Simulation summary

Q: What does PBEsol molecular dynamics give for one impact of a neutral 25 eV Ar atom on fluorinated monoclinic HfO2(-111), with 18.3 F per nm², after adding 3.1 HF per nm² (normal incidence, aimed 0.1 Å from the highest Hf atom, on a line passing 0.82 Å from an F 1.7 Å above the top and 0.10 Å from an Hf at the top, slab at 0 K) (remark: not checked against measurements; one trajectory, not a mean)?
A: The kinetic energy Ek of Ar after scattering from the surface is 6.00 eV and the percentage of initial kinetic energy retained by the reflected argon is 24.0 %.

Q: What does r²SCAN molecular dynamics give for one impact of a neutral 50 eV Ar atom on bare (100) face of Si0.5Ge0.5 reconstructed into a p(2×2) pattern of tilted dimers (incident along the normal, aimed at a point 0.1 Å from the highest atom, which is Ge, on a line that passes 0.09 Å from Ge at the top and 1.84 Å from Ge 1.7 Å below the top, slab at 0 K) (remark: not checked against measurements; the slab is thin for this impact; one trajectory, not a mean)?
A: The kinetic energy Ek of Ar after scattering from the surface is 4.25 eV, the percentage of initial kinetic energy retained by the reflected argon is 8.5 %, the polar exit angle θf of scattered Ar, measured from the normal is 21 deg, the scattering angle θ of reflected argon (from the direction of incidence) is 159 deg, the kinetic energy of the Ge ejected from the back (the lower of its 2 distinct values) is 1.65 eV and the kinetic energy of the Ge ejected from the back (the higher of its 2 distinct values) is 6.51 eV.